Calculated properties

- Co5Ge2Si3 (P4/mmm), +1% biaxial strain in the (001) plane, other dimensions held: PBE density of states within about 0.2 eV of the Fermi level 0.599 states/eV per atom, spin polarisation near the Fermi level -30.03 %, largest spin moment on one atom 0.689 μB, energy relative to the unstrained cell 2.646 meV/atom, mean in-plane stress, positive in tension 3.651 GPa
- TaNb2N3 (P-3m1): AM05 density of states within about 0.2 eV of the Fermi level 0.451 states/eV per atom
- Cu3Se2 (Cmm2, No. 35), -3.6% biaxial strain in the (001) plane, other dimensions held: SCAN density of states within about 0.2 eV of the Fermi level 0.769 states/eV per atom
- platinum monogermanide (P6_3/mmc, No. 194): LDA density of states within about 0.2 eV of the Fermi level 0.456 states/eV per atom, mean Fermi velocity 7.436 10⁵ m/s
- lithium monoboride (P6_3/mmc, No. 194): RPBE density of states within about 0.2 eV of the Fermi level 0.149 states/eV per atom
- HfSiV2 (Fm-3m, No. 225): LDA (VWN) (remark: doubtful) density of states within about 0.2 eV of the Fermi level 0.967 states/eV per atom, mean Fermi velocity 1.888 10⁵ m/s
- B2 CoFe: WC density of states within about 0.2 eV of the Fermi level 0.821 states/eV per atom, mean Fermi velocity 3.666 10⁵ m/s, spin polarisation near the Fermi level -61.71 %, largest spin moment on one atom 2.724 μB; vs experimental value: ordered moment = 2.8 μB (for Fe, ordered alloy, approximate, neutron diffraction and magnetization)
- Pt3Rh (Cmmm, No. 65): revPBE density of states within about 0.2 eV of the Fermi level 1.820 states/eV per atom
- HfN5Ti4 (I4/m, No. 87), -0.8% uniaxial strain along [100]: PBEsol density of states within about 0.2 eV of the Fermi level 0.415 states/eV per atom
- Cs (Im-3m): PBE density of states within about 0.2 eV of the Fermi level 1.280 states/eV per atom, mean Fermi velocity 5.454 10⁵ m/s, shear modulus (Hill average) 0.62 GPa, Young's modulus (Hill average) 1.68 GPa, elastic constant C11 2.19 GPa, elastic constant C12 1.85 GPa; vs experimental value: shear modulus = 0.647 GPa (A2 (bcc)), Young's modulus = 1.7 GPa, C11 = 2.47 GPa (bcc), C12 = 2.06 GPa (cubic, single crystal, 78 K)
- Cu3MnSb2 (P4mm, No. 99): PBE density of states within about 0.2 eV of the Fermi level 0.403 states/eV per atom, spin polarisation near the Fermi level -16.91 %, largest spin moment on one atom 3.631 μB
- titanium nitride: PBE density of states within about 0.2 eV of the Fermi level 0.426 states/eV per atom, mean Fermi velocity 6.998 10⁵ m/s, Drude plasma energy (mean over directions) 7.654 eV, resistivity times mean free path, ρλ (mean over directions) 6.059 10⁻¹⁶ Ω m²; vs experimental value: plasma energy = 7 eV
- tantalum nitride (Fm-3m, No. 225), on the lattice of ZrN: PBEsol density of states within about 0.2 eV of the Fermi level 0.459 states/eV per atom, mean Fermi velocity 8.787 10⁵ m/s
- CoNiSi4 (R-3m, No. 166), -0.5% biaxial strain in the (10-10) plane: PBEsol density of states within about 0.2 eV of the Fermi level 0.176 states/eV per atom, energy relative to the unstrained cell 0.639 meV/atom, mean in-plane stress, positive in tension -1.625 GPa
- BaTe3Zr (P6_3/mmc, No. 194): PBEsol density of states within about 0.2 eV of the Fermi level 0.396 states/eV per atom
- CNNb2 (R-3m, No. 166): PBEsol density of states within about 0.2 eV of the Fermi level 0.315 states/eV per atom, mean Fermi velocity 7.257 10⁵ m/s
- C2HfTi (R-3m, No. 166), -0.75% biaxial strain in the (0001) plane: LAK density of states within about 0.2 eV of the Fermi level 0.115 states/eV per atom
- Hg2Pb3Te5 (C2/m, No. 12): WC (remark: doubtful) density of states within about 0.2 eV of the Fermi level 0.276 states/eV per atom
- osmium (P6_3/mmc, No. 194), at 2 GPa: PBE density of states within about 0.2 eV of the Fermi level 0.597 states/eV per atom, mean Fermi velocity 7.726 10⁵ m/s, Drude plasma energy (mean over directions) 8.393 eV, Drude plasma energy (in the basal plane) 7.912 eV, Drude plasma energy (along c) 9.282 eV, resistivity times mean free path, ρλ (mean over directions) 5.573 10⁻¹⁶ Ω m²
- CuO (P42/mmc): PBEsol density of states within about 0.2 eV of the Fermi level 0.552 states/eV per atom, mean Fermi velocity 3.010 10⁵ m/s
- C2Hf3N2Zr3 (Pm, No. 6), +1.6% biaxial strain in the (010) plane: PBE density of states within about 0.2 eV of the Fermi level 0.588 states/eV per atom
- Ni2AsSb (P-6m2), +3% uniaxial strain along [11-20], other dimensions held: PBEsol density of states within about 0.2 eV of the Fermi level 0.585 states/eV per atom, mean Fermi velocity 5.489 10⁵ m/s, energy relative to the unstrained cell 8.591 meV/atom, uniaxial stress, positive in tension 5.633 GPa
- ZrTiGe2 (P4/mmm): vdW-DF-cx density of states within about 0.2 eV of the Fermi level 0.285 states/eV per atom, shear modulus (Hill average) 39.42 GPa, Young's modulus (Hill average) 106.1 GPa, energy relative to the P-6m2 structure 23.77 meV/atom
- AlB2-type lutetium diboride, -1.5% biaxial strain in the (0001) plane: rSCAN density of states within about 0.2 eV of the Fermi level 0.270 states/eV per atom, mean Fermi velocity 7.257 10⁵ m/s